DFT results

DFT (PBEsol) run on TiSiC2 in R3m finished: bulk modulus K = 190 GPa
DFT (LDA) run on B2AsN in P-4m2 finished: bulk modulus K = 217 GPa
MACE-MPA-0 (machine-learned potential) run on orthorhombic Li6BiSb in #59, SL with (m, n) = (2, 2) finished: bulk modulus K = 30 GPa
DFT (PBEsol) run on tetragonal IrCu in #123 finished: bulk modulus K = 264 GPa
DFT (PBEsol) run on alpha-elemental tin in #227, +3% isotropic strain within the (001) plane finished: bulk modulus K = 37 GPa [expt.: unstrained Sn (Fd-3m): bulk modulus = 42.5 GPa (semiconducting form)]
DFT (PBEsol) run on fluorite-type AuIn2, P = 3 GPa finished: bulk modulus K = 88 GPa
PET-OMAD-S (machine-learned potential) run on SnSiO4 in I41md finished: bulk modulus K = 212 GPa
DFT (PBEsol) run on tetragonal Hf2Li in #139 finished: bulk modulus K = 48 GPa
DFT (PBE) run on orthorhombic AlB2P3 in #44 finished: bulk modulus K = 125 GPa
DFT (PBEsol) run on trigonal Al2SbP in #156 finished: bulk modulus K = 65 GPa
SevenNet-0 (machine-learned potential) run on tetragonal HfZr3N4 in #123 finished: bulk modulus K = 267 GPa
DFT (PBE) run on CsCl-type IrAl finished: bulk modulus K = 230 GPa